C15H14F2O3S (#2) / r2SCAN with spin–orbit coupling / VB spin splitting 0.00 meV / k-linear spin-splitting coefficient of the valence band 0.00 eV Å / spin-orbit-induced spin splitting in the conduction band 0.00 meV / conduction-band spin-splitting coefficient α 0.00 eV Å
Mn-Ru-Sn compound MnRuSn4 (#140) / r2SCAN / E_form -0.14 eV atom⁻¹
CsNbO(P2O7) (P21/c) / r2SCAN / magnitude of the Nb quadrupole coupling constant 53.0 MHz / frequency of the uppermost Nb NQR line 8.82 MHz
Ag2Mg2SeO6 (C2/m) / r2SCAN shifted to the HSE06 gap / principal refractive index at 589 nm (14° from a) 1.96 / 589 nm refractive index for polarization 10° off the c-axis 2.01 / refractive index along the b axis at 589 nm 2.01
calcium ruthenium boride (CaRu4B4) (#137) / r2SCAN / Im ε_inter at ħω = 3 eV 17 / Im ε_inter at ħω = 5 eV 8.7
Ba2CeFeO6 (Fm-3m) / r2SCAN+U / E_form -2.81 eV atom⁻¹
Li4DyY3S8 (R-3m) / HSE06 (remark: 4f levels left out) / calculated band gap 2.88 eV
potassium silver phosphide (K2AgP) (#63) / r2SCAN+rVV10 / electric field gradient Vzz at P -2.58 ×10²¹ V/m² / electric field gradient asymmetry η at the phosphorus nucleus 0.51